At the rev-vdW-DF2 level, an ordered monolayer of the aminosilane C16H21NSi (O-H* + R-SiMe2(NMe2) → O-SiMe2R* + HNMe2, R = biphenyl-4-yl) on hydroxylated (0001) surface of α-quartz SiO2 (geminal silanols, 9.7 OH/nm²) (2.44 × 10¹⁴ molecules/cm², 2 per cell) (remark: this kind of calculation missed its lab check; includes a rearrangement of the surface) shows a monolayer thickness (top atom of the uncoated surface to top atom of the molecules, excluding H) of 7.2 Å.
At the r2SCAN meta-GGA level, an SnS-type monolayer of SnTe (relaxed from a polar start) (remark: not checked against measurements) shows a lattice constant along the armchair direction of 4.689 Å, a zigzag lattice constant of 4.505 Å, a thickness measured from the bottom atomic plane to the top atomic plane of 3.00 Å, a polar metal displacement (armchair direction) of 0.289 Å, an in-plane 2D electric polarization of 269 pC/m and an effective charge per metal atom averaged over the polar displacement of 6.1 e.
According to DD-r2SCAN, C on O's site in monoclinic HfO2 [P21/c] (on the O site with 3 Hf neighbours at a mean 2.08 Å, net spin 1 μB at charge +5 and 0 μB at charge +4) (remark: it has rearranged away from the named sites; one charge is never the lowest (negative U); one vibration describes it poorly; such values missed their lab check) has an effective mode energy in charge state +5, one-dimensional +5/+4 configuration coordinate of 38 meV, a Huang-Rhys parameter for charge state +4, from the relaxed geometry of charge state +5 of 71 and an effective mode energy in charge state +4, one-dimensional +5/+4 configuration coordinate of 43 meV.
At the scalar-relativistic PBE0 level, a two-atom system of uncharged Tc and I in free space (classical trajectories on the repulsive branch of the lowest potential curve found, at the stated c.m. energy) (remark: not checked against measurements) shows a diffusion cross-section Q⁽¹⁾ at E = 100 eV of 5.55 Å², a diffusion cross-section Q⁽¹⁾ at E = 300 eV of 3.54 Å², a diffusion cross-section Q⁽¹⁾ at E = 1000 eV of 1.95 Å² and a diffusion cross-section Q⁽¹⁾ at E = 3000 eV of 1.06 Å².
At the PBE0-D3(BJ) level, gaseous Pt(mmp)2 (mmp: 1-methoxy-2-methyl-2-propoxo) shows a magnitude of the dipole moment of 0.01 D, an E(HOMO) of -4.92 eV, a theoretical HOMO-LUMO energy gap of 4.65 eV, a zero-point vibrational energy (ZPVE) of 839.9 kJ mol⁻¹, a standard molar entropy at 298 K of 564 J/(mol K) and a strongest infrared absorption peak, harmonic wavenumber of 986 cm⁻¹.
At the r2SCAN+rVV10//rev-vdW-DF2 level, CHCHCCHC(ads) → CCHCCHC(ads) + H(ads) on the Ni(111) surface (remark: the same calculation in rev-vdW-DF2 missed its lab check) shows a forward barrier E_a,fwd, referenced to the adsorbed reactant of 0.80 eV.
At the r2SCAN meta-GGA level, B trapped at a vacancy of Sc in Al3Sc [Pm-3m] (B next to 4 Al and 1 Sc, including the vacancy's formation, B taken from α-rhombohedral B, removed Sc referred to the pure element) (remark: not checked against measurements; a site further from the vacancy may bind it more) shows a heat of solution without zero-point correction of 4.03 eV.
According to LAK on r2SCAN geometries, an O atom (bonded to 2 In, 1 Ga and 1 Zn; 2.77 Å from the defect) at an O vacancy holding one H (charge +1; as H on metal; the missing O was bonded to 2 In and 1 Zn; nearest metals In at 1.7 Å, In at 2.4 Å, Ga at 3.1 Å, Zn at 3.3 Å and In at 3.6 Å) in low-density non-crystalline InGaZnO4 (mass density 4.75 g/cm³) (remark: such values missed their lab check; a learned potential made the glass) has a C_Q(¹⁷O) of 2.83 MHz.
At the DFT (PBEsol) level, Ti_Al in the TiN(001)/a-Al2O3/TiN(001) stack with 5.2 excess O per nm² (2.2 Å from the outermost electrode layer at interface 1, site with 1 N + 5 O nearest neighbours, areal density 8.6×10¹³ cm⁻²) (remark: one site in one model; not checked against measurements) shows a formation energy at the electrode's Fermi level (against hcp Ti and fcc Al) of -0.87 eV.
According to DLPNO-CCSD(T)/CBS//B3LYP-D4 plus ωB97M-V/SMD solvation, the H2O2 + GeHF3 reaction yielding H2O + GeF3(OH) in water (1 mol dm⁻³ in pure water, undissociated forms, no explicit solvent) (remark: checked against only a few measurements) has a Gibbs free energy change for the reaction at 25 °C of -361.9 kJ mol⁻¹.
According to DD-PBE0, a substitutional nitrogen impurity (N_O) in amorphous In-Ga-Zn-O of composition In:Ga:Zn = 3:1:2 (where the removed O had bonds to Ga (1.85 Å), Zn (2.02 and 2.05 Å) and In (2.11 Å)) (remark: a learned potential made the glass; not checked against measurements, and a related check on crystals missed; a single hole may be bound too weakly; one site in one model; includes a lasting rearrangement of the glass) has a (0/+) CTL below the CBM of 0.48 eV and a (0/+) CTL above the VBM of 2.46 eV.
At the optB88-vdW//r2SCAN+rVV10 level, the reaction Ru(tmm)(CO)3 → Ru(tmm)(CO)2* + CO (Ru(tmm)(CO)3 = tricarbonyl(trimethylenemethane)ruthenium) at a full inhibitor layer of butylamine (bound by BuNH2 → C4H11N*; 1.7 per nm²), less one molecule per cell, on amorphous Si3N4 with 4.3 NH2 and 4.3 NH per nm² (1.16 nm² cell) (remark: not checked against measurements; its edge-sharing tetrahedra may be unusually reactive; one patch of a glass that a learned potential made; other bonds change too; the slab has a lower form) shows an energy of the adsorbed products relative to the separated reactants of -0.10 eV and an overall energy change of reaction from isolated reactants to isolated products of 0.22 eV.
At the PBEsol on r2SCAN+rVV10 geometries level, SrTiO3 (perovskite, 8 f.u. cell, 2 La in place of Sr, 2 Al in place of Ti) (one quasi-random cell, stress-free, space group Amm2, pseudocubic axes a ≤ b ≤ c) (remark: not checked against measurements) shows a ⟨Z*_aa⟩ of O of -2.99 e, an avg. O Born effective charge (BEC, bb component) of -2.96 e and a site-averaged BEC of O along c of -2.96 e.
According to B3LYP-D4/C-PCM, the second transition state in the aqueous cleavage of the B-O bond of B(OH)2-OSi(OH)3 (a cluster model of borosilicate glass) by water (helped by NH4⁺) (3 further explicit waters, etchant at 1 mol/L, associative path; at this point: H transfer) has an internuclear distance of the scissile B–O bond to the leaving group of 1.479 Å and an imag. freq. (abs. value) of 476 cm⁻¹.
At the CCSD(T)//ωB97X-D3(BJ) level, the fragmentation of SrI into strontium and iodine atoms in the vapor phase (remark: not checked against measurements; the neutral has a lower form) shows a D_0 of 2.76 eV.
According to HSE06 on r2SCAN+rVV10 geometries, an unsupported (100) nanosheet of 4 cation layers taken from cubic rock-salt AlN (Fm-3m) (adsorbate-free) (remark: not checked against measurements; the k-mesh can miss a band edge) has a mean electron affinity χ of the two faces, referenced to the bulk conduction band minimum of -0.86 eV.